Computed values

| Formula | Space group | Case | Functional | Mean atomic volume [Å^3/atom] |
|---|---|---|---|---|
| BaIn2Ga2 | I4/mmm | - | PET-MAD-S 1.6 (machine-learned potential) | 25.8 |
| MgSe | P4$_{2}$/mnm, #136 | at a pressure of 1.5 GPa | DFT (PBEsol) | 26.3 |
| Cu$_{2}$Ga$_{2}$STe$_{3}$ | C2, #5 | -1% (001) biaxial strain | HSE06 hybrid DFT | 25.0 |
| Ag$_{3}$SbTe$_{4}$ | I-42m, #121 | - | DFT (PBEsol) | 32.0 |